Crystal & System & Functional & Mixing enthalpy ΔH_mix with respect to Al4TeSeS2 and Ga4TeSeS2 in the same 2D structure [meV per atom] \\
\hline
Al7GaTe2Se2S4 & 2D sheet & MACE-MPA-0 (machine-learned potential) & -10.81 \\